Simulation summary

reaction of Nb(NH₂)₃Cl₂ with NH₃ to form Nb(NH₂)₄Cl and HCl in the gas phase / CCSD(T)//ωB97X-D3(BJ) (remark: the same calculation in ωB97M-V missed its lab check on transition metals' reaction enthalpies) / enthalpy change from reactants to products at 298 K 62.1 kJ mol⁻¹
C (space group Fd-3m), Pd on C's site, charge +1, 1 unpaired electron / HSE06 (partly with r²SCAN force constants) + T-matrix (remark: not checked against measurements; leaves out scattering by the defect's spin or reorientation; rough, as its spin state depends on the k-points) / lowest resonant phonon-scattering frequency, sharp or broad, from the scattering phase shifts 4.4 THz
Si-Si scission by OH⁻(aq) (Si model cluster: Si(SiH₃)₂(OH)-SiH₃), 2 additional explicit water molecules, 1 M etchant, associative mechanism / PBE0-D3(BJ)/SMD//B3LYP-D4 (remark: this method missed its lab check; the change with temperature is unreliable) / log10 of the pseudo-first-order Eyring rate constant per bond in s⁻¹ at 80 °C and 1 mol/L etchant 3.4
reactant complex of the gas-phase reaction Ti(N(CH3)2)4 + SiH3NHSiH3 → Ti(N(SiH3)2)(N(CH3)2)3 + HN(CH3)2, singlet; second reactant: a molecular model of an imide bridge; surface modeled: silicon nitride / ωB97M-V//ωB97X-D3(BJ) (remark: not checked against measurements) / ΔH_298 with respect to the isolated reactants -29.8 kJ mol⁻¹
Nb on Mo's site beside P on S's site in free-standing monolayer 2H-MoS2 / HSE06 (remark: not checked against measurements) / formation energy when neutral (from bcc Nb, black P, bcc Mo and α-S) 1.79 eV
an O vacancy near the interface of SiO2 on Si(001) (model 3), 5.7 Å into the amorphous SiO2 from interface 1, total charge 0, reaction: Si-Si + a free H atom → Si• + H-Si, or a bridge of H / LC-ωPBE (remark: one path at one site in one model; not checked against measurements) / forward barrier height 0.05 eV / reverse activation energy 2.25 eV / energy change of the reaction (products minus reactants) -2.20 eV
Si-I, Bi–Si defect pair (Bi_Si–Siᵢ), N↑ − N↓ equivalent to 1 μB at q = +2 and 0 μB at q = +1, higher-lying local minimum at q = +2 / HSE06 (remark: one charge is never the lowest (negative U); the pair isn't bound at some charges; one vibration describes it poorly; such barriers missed their lab check, and real ones can be far lower) / Marcus barrier for electron capture in charge state +2 0.28 eV / classical hole trapping barrier from configuration-coordinate potential energy curves, defect charge +1 before capture 0.05 eV / ΔE_b for h⁺ capture (Marcus), initial charge state +1 0.06 eV
the reaction SiH3CH3* → SiH2CH3* + H* on Si-terminated CoSi2(111) precovered with 4.0 (Cp) per nm², 1.49 nm² cell / harmonic transition-state theory on RPBE//rev-vdW-DF2 (remark: the layer has a lower arrangement that the search missed; the barrier may be too high, as the path starts above the reactants' lowest state; the saddle is mainly another motion than the bond's breaking; the reactant is unbound in this method, so this means little) / log10 of the forward rate constant in s⁻¹ at 200 °C -8.5 / log10 of the forward rate constant in s⁻¹ at 300 °C -5.1 / log10 of the forward rate constant in s⁻¹ at 400 °C -2.7
Be-doped GaAlAs₂ (P-4m2, 6.25% of Al sites substituted, 6.8×10²⁰ cm⁻³), atomically ordered alloy, neutral dopants on a regular lattice, r2SCAN cell of the dopant-free crystal, SOC off / r2SCAN (remark: the same calculation in HSE06 missed its lab check) / computed ΔE_g (undoped host, same hole density, jellium background) 0.013 eV / optical gap widening in a charged cell of the undoped host with as many holes and a uniform negative background 0.275 eV / hole effective mass from the plasma frequency (undoped host in jellium, same p) 0.486 m₀ / unscreened plasma energy of the undoped host at the same hole concentration with a jellium background 1.39 eV
vacuum-separated HfO₂ (111) slab containing 6 cation planes and constructed from the non-centrosymmetric orthorhombic structure (space group Pca2_1), silicon substituted for hafnium in the surface cation layer on the negative polar side, 1 per 90 Å² (1×2) cell, each cell with 2 OH⁻ added on the positive side and 2 H⁺ on the negative, polar axis along c / r²SCAN+rVV10 (remark: not checked against measurements) / solution energy with α-cristobalite consumed and monoclinic HfO₂ released 0.767 eV per Si
gas-phase dissociation PH(NEtMe)2 → P(NEtMe)2 + H / ωB97M-V//ωB97X-D3(BJ) (remark: not checked against measurements) / bond dissociation energy D_0 3.24 eV
Ta–O bond cleavage in TaO(OH)₂-OTaO(OH)₂ (a cluster model of Ta₂O₅) by HF in aqueous solution, 1 M etchant, 4 more waters treated explicitly, bond from the metal to the incoming group forms first / r²SCAN-D4/SMD//B3LYP-D4 (remark: this method missed its lab check; the vibrations don't confirm a saddle; the metal has fewer neighbors than in many solids, so may react far more easily than its film; the metal may hold too few waters; ωB97M-V's barriers on metals are below measured ones; forms with a further bridge, which can be much lower, were left out) / largest free energy barrier at 25 °C measured from the reactants or any preceding minimum 63.6 kJ mol⁻¹ / log10 of the pseudo-first-order Eyring rate constant per bond in s⁻¹ at 25 °C and 1 mol/L etchant 1.7
CH₂OH on Cp-precovered Ru(101̄5) (1.8 Cp/nm²), simulation cell of 1.69 nm² in the surface plane / rev-vdW-DF2 / shortest C–Ru bond length between adsorbate and surface 2.14 Å / shortest H–Ru bond length between adsorbate and surface 1.89 Å / largest C-H bond length inside the adsorbate 1.19 Å / C–O bond length in the adsorbate 1.42 Å / O–H bond length in the adsorbate 0.99 Å
m-ZrO₂, Cl–Hf defect pair (ClO–HfZr), charge 0, spin 1/2, on the O site with 3 Zr at a mean 2.09 Å, about C1 symmetry, nucleus: Zr with 7 O at 2.06 to 2.29 Å, 3.12 Å from the atom with the most spin / PBEsol on HSE06 geometries (remark: hardly checked against measurements for such a metal; much of the isotropic part may be the PAW potential's error; the isotropic part is numerically unsure by about 3 MHz; the orbital term is left out, and may be large; the isotropic part lacks core polarization) / isotropic component of the ⁹¹Zr hyperfine tensor 21.8 MHz
reaction Al(acac)(CH3)2* → Al(CH3)2* + acac* on Al/Cu-terminated θ-CuAl2(101), acac: acetylacetonate / harmonic transition-state theory on RPBE//rev-vdW-DF2 (remark: the barrier may be far too high, as the path may not begin at the reactant's lowest pose; DFT didn't follow the whole path) / base-10 logarithm of the per-site reverse rate constant in s⁻¹ at 300 °C and unit coverages 4.3 / reactive sticking coefficient at 300 °C (log10) -16.4
α-cristobalite SiO2(101) with 4.9 single silanols per nm², band of the O-H stretch of OH bonded to Hf (the 3rd highest in wavenumber of 3 such; one mode per cell) at the reacting site before the step Hf-O-H* + TiCl4 → Hf-O-TiCl3* + HCl (earlier: HfCl4 binds at O-H and loses Cl as HCl, then H2O replaces the grafted group's Cl with OH, releasing HCl (three times)), 1.6 nm² cell / rev-vdW-DF2 / mean internuclear distance r of the bonds taking part in the stretch 0.973 Å
isolated slab of 6 cation layers cleaved from bulk brookite TiO₂ parallel to (010), reference cell for hkl: 9.2 × 5.4 × 5.1 Å, adsorbate loading per face: 5 H₂O per 47 Å² / r²SCAN+rVV10 (remark: not checked against measurements; some molecules are loosely bound and turn easily; sensitive to the arrangement of H; the k-mesh can miss a band edge) / ionisation potential averaged over the two faces 7.16 eV / electron affinity referenced to the mean vacuum level of the two surfaces 4.25 eV / computed band gap (counting any surface states) 2.9 eV
amorphous In-Ga-O with In:Ga = 1:2, O atom (bonded to 3 In and 1 Ga; 2.77 Å from the defect) at an O vacancy holding one H (charge +1; as H on metal; the missing O was bonded to 2 Ga; nearest metals Ga at 1.8 Å, Ga at 2.0 Å, Ga at 2.7 Å, In at 3.3 Å and In at 3.6 Å) / r2SCAN (remark: such values missed their lab check; a learned potential made the glass) / C_Q(¹⁷O) 3.42 MHz / quadrupolar asymmetry 0.37
a-In–Ga–Zn–O with cation ratio In:Ga:Zn = 2:1:1, Zn atom (bonded to 4 O; 3.88 Å from the defect) at an O vacancy holding one H (charge -1; as H on metal; the missing O was bonded to 1 In, 2 Ga and 1 Zn; nearest metals Ga at 1.6 Å, Ga at 1.6 Å, Zn at 2.1 Å, In at 2.1 Å and In at 3.7 Å) / r2SCAN (remark: such values missed their lab check; a learned potential made the glass; it may ionize in a larger cell; metals trap two of the electrons, and in HSE06 such forms are almost never as stable as charge +1) / nuclear quadrupole coupling constant C_Q of ⁶⁷Zn -19.9 MHz / quadrupolar asymmetry 0.42
reaction of GeCl₃I with HI to form GeCl₂I₂ and HCl in the gas phase / ωB97X-D3(BJ) / length of the newly formed Ge–I bond in the first product 2.45 Å / first-product Mayer bond order for the newly created Ge–I bond 1.09 / Hirshfeld atomic charge of germanium in product 1 0.31 e / H-Cl bond length in the second product (bond formed by the reaction) 1.28 Å / Mayer bond order of the new H-Cl bond in the second product 0.99
monoclinic HfO2 (space group P21/c), N on O's site next to N on O's site, on the O site with 3 Hf neighbours at a mean 2.08 Å and the O site with 3 Hf neighbours at a mean 2.08 Å, net spin 1 μB at charge +3 and 2 μB at charge +2, in a metastable form at charge +2 / HSE06 (remark: it has rearranged away from the named sites; the host also self-traps holes; such barriers missed their lab check, and real ones can be far lower) / classical hole trapping barrier from configuration-coordinate potential energy curves, defect charge +2 before capture 0.14 eV / ΔE_b for h⁺ capture (Marcus), initial charge state +2 0.13 eV
Ti₄₈C₁₂N₄₀ (amorphous), melt-quench model / PBEsol (remark: some light atoms bonded to each other; a learned potential made the glass) / density 4.62 g/cm3
β-Si₃N₄, Si-site Hg (HgSi), charge +1, spin 3/2, about C1 symmetry, nucleus: Si with 4 N at 1.71 to 1.75 Å, 4.2 Å from the atom with the most spin, mean of 2 alike / PBEsol on HSE06 geometries (remark: the ground state is unsure; the isotropic part lacks core polarization) / ²⁹Si isotropic hyperfine coupling constant 5.23 MHz / anisotropic HF interaction constant b for ²⁹Si (defined by A∥ = a + 2b) 0.14 MHz
an O vacancy near the interface of Al2O3 on In-terminated InP(001), 5.8 Å into the amorphous Al2O3 from interface 1, the upper cation-terminated (001) face of InP against Al2O3, at a site bonded to 3 Al / HSE06 (remark: one site in one model; one charge is only metastable; a nearby site is lower; a lower state of another sort isn't counted; not converged with the cell's size; a lower structure may be missing; this method missed its lab check; includes rebonding) / configuration-coordinate difference ΔQ between the +2 and 0 charge states 17.2 amu^½ Å